DFT results

Na₃Li(CO₃)₂ (space group C2/m, no. 12) | r²SCAN | nearest-neighbour C–O distance: 1.29 angstrom | nearest-neighbour Li–O distance: 2.12 angstrom | nearest-neighbour Na–O distance: 2.29 angstrom
Ba₃Zn₄Al₂ (space group C2/m, no. 12) | r²SCAN | density of electronic states at εF: 0.60 per eV per atom
LiCmP₄O₁₂ (space group C2/c, no. 15) | r²SCAN | mean Bader charge on lithium atoms: 0.91 e | mean net Bader charge per curium atom: 2.34 e | mean Bader charge on phosphorus atoms: 3.88 e | mean Bader charge on oxygen atoms: -1.57 e
ZnMnPa₂O₈ (space group C2, no. 5) | r2SCAN shifted to the HSE06 gap | long-wavelength index of refraction: 2.39 | optical dielectric constant: 5.69 | refractive index at 589 nm: 2.51 | double refraction at long wavelengths: 0.087 | birefringence value (Δn) at λ = 589 nm: 0.095 | Abbe's number: 14